First-principles data

Compound, Space group, System, Method, Electron band mass [m₀]
Sb₂SSeTe, #160, "biaxial ε∥ = +0.75%, (0001) plane", revPBE+D3(BJ), 0.25